{"formula": "GeSiO4", "sg": "#109", "case": "(110) surface, 8.6 Å slab", "xc": "DFT-PBE", "remark": "doubtful: it includes the strain energy of another functional's geometry", "γ_surf [J m⁻²]": 0.8}
{"formula": "rutile GeO2", "case": "(100) surface, 11.1 Å slab", "xc": "PET-OMat-S (machine-learned potential)", "γ_surf [J m⁻²]": 0.8}